Compound  Space group  Method  Largest transfer integral within the frontier d-band manifold [eV]  Energy spread of the frontier d-orbital levels [eV]  W (frontier d-orbital bandwidth) [eV]  Dimensionality of the network of ions linked by large transfer integrals
monoclinic Ra3RuO6  C2/m  r²SCAN  0.064  0.10  0.83  3